Simulation summary

diamond cubic Si (Fd-3m), interstitial Ta, net spin 2 μB at charge +1 and 1 μB at charge 0 by DFT (r2SCAN) (remark: the spin is unsure; such energies were too low in their lab check) → vertical photoluminescence energy for electron capture at charge +1 0.35 eV, vertical excitation energy from the defect level to the CBM, initial charge state 0 0.49 eV, classical (Franck-Condon) emission energy for radiative hole capture at charge 0 0.28 eV, vertical absorption energy for exciting a valence band electron to the defect at charge +1 0.42 eV
4H-carborundum, Rh<sub>i</sub> defect, spin magnetic moments of 1 and 0 μB in charge states 0 and -1, respectively by DFT (r2SCAN) (remark: such energies were too low in their lab check) → vertical photoluminescence energy for electron capture at charge 0 0.72 eV, vertical excitation energy from the defect level to the CBM, initial charge state -1 1.96 eV, classical (Franck-Condon) emission energy for radiative hole capture at charge -1 0.65 eV, vertical absorption energy for exciting a valence band electron to the defect at charge 0 1.89 eV
bixbyite diindium trioxide, Li<sub>In</sub> defect, at the In site with 6 O neighbors (average distance 2.19 Å), spin moment 1 μB in the -1 charge state and 0 μB in the -2 charge state by hybrid DFT (HSE06) (remark: one charge is never the lowest (negative U); such energies were too low in their lab check) → vertical photoluminescence energy for electron capture at charge -1 0.05 eV, vertical excitation energy from the defect level to the CBM, initial charge state -2 2.12 eV
monoclinic HfO2 (P21/c), interstitial Ru, net spin 1 μB at charge -1 and 0 μB at charge -2 by HISS (remark: one charge is never the lowest (negative U); the host also self-traps holes; such values missed their lab check) → classical (Franck-Condon) emission energy for radiative hole capture at charge -2 4.61 eV